First-principles data

- cubic scandium oxide, (Al(Sc) + Al(Sc)) complex, charge +1, C1 symmetry, atom: the defect's Al with the shorter distance to its nearest O, with 5 O as neighbours: RPBE at r2SCAN's lattice highest local vibrational mode (LVM) frequency with only this atom allowed to move 384 cm^-1